Simulation summary

Crystal & Space group & Case & Method & Remark & Result \\
\hline
Ag2CoAl & P3m1 & at 2.5 GPa & optB88-vdW & - & density of states within about 0.2 eV of the Fermi level 0.613 states/eV per atom; mean Fermi velocity 4.124 10⁵ m/s; spin polarisation near the Fermi level -33.29 %; largest spin moment on one atom 1.058 μB \\
CuNi$_3$ & P$\bar{6}$m2 & - & r2SCAN & - & density of states within about 0.2 eV of the Fermi level 1.080 states/eV per atom; mean Fermi velocity 2.687 10⁵ m/s; spin polarisation near the Fermi level -71.31 %; largest spin moment on one atom 0.744 μB \\
PtSi & F$\bar{4}$3m & - & revTPSS & - & density of states within about 0.2 eV of the Fermi level 0.398 states/eV per atom; mean Fermi velocity 9.717 10⁵ m/s; energy relative to the Pnma structure 482.2 meV/atom \\
CdSnSbBi & R3m & - & r2SCAN & - & density of states within about 0.2 eV of the Fermi level 0.504 states/eV per atom \\
AgLiO & P4/mmm & under 2.5 GPa pressure & PBEsol & doubtful & density of states within about 0.2 eV of the Fermi level 0.096 states/eV per atom \\
Al$_3$Cu & I4/mmm & lattice fixed to that of AgAl$_3$ & PBE & - & density of states within about 0.2 eV of the Fermi level 0.358 states/eV per atom; mean Fermi velocity 12.81 10⁵ m/s \\
AgAuPd$_2$Sn$_2$ & P3m1 & - & PBE & - & density of states within about 0.2 eV of the Fermi level 0.328 states/eV per atom \\
N$_5$Ti$_3$V$_2$ & R$\bar{3}$m & - & WC & doubtful & density of states within about 0.2 eV of the Fermi level 0.514 states/eV per atom \\
NW$_2$ & R$\bar{3}$m & - & r2SCAN & - & density of states within about 0.2 eV of the Fermi level 0.545 states/eV per atom; mean Fermi velocity 3.986 10⁵ m/s \\
C$_2$NbTa & R$\bar{3}$m & lattice fixed to that of HfNbC$_2$ & PBE & - & density of states within about 0.2 eV of the Fermi level 0.365 states/eV per atom; mean Fermi velocity 6.990 10⁵ m/s \\
BrSbZn$_2$ & R$\bar{3}$m & - & TPSS & - & density of states within about 0.2 eV of the Fermi level 0.260 states/eV per atom; mean Fermi velocity 7.966 10⁵ m/s \\
BaO$_6$Ru$_2$Sr & Imm2 & - & TPSS & - & density of states within about 0.2 eV of the Fermi level 0.297 states/eV per atom; spin polarisation near the Fermi level -70.61 %; largest spin moment on one atom 1.364 μB \\